Computed values

an independent-particle absorption spectrum (r²SCAN+rVV10, shifted to HSE06's gap) predicts that Li2ZnSiS4 (space group I-4, no. 82) (gap: HSE06, wavelength: 1030, thickness: 500) has a calculated height of the onset of absorption above the band gap of 0.66 eV, a spread of the onset of absorption between polarisations of 0.05 eV, an absorption coefficient at 1030 nm of 0.00 per μm, a limiting solar efficiency of a film 500 nm thick of 0.0 %, a refractive index at 1030 nm of 2.14 and a birefringence at 1030 nm of 0.015. an independent-particle absorption spectrum (r²SCAN+rVV10, shifted to HSE06's gap) predicts that In3AlAs2P2 (space group Pmc21, no. 26) (gap: HSE06, wavelength: 589, thickness: 500) has a calculated height of the onset of absorption above the band gap of 0.10 eV, a spread of the onset of absorption between polarisations of 0.18 eV, an absorption coefficient at 589 nm of 3.79 per μm, a limiting solar efficiency of a film 500 nm thick of 27.4 %, a refractive index at 589 nm of 3.44 and a birefringence at 589 nm of 0.053.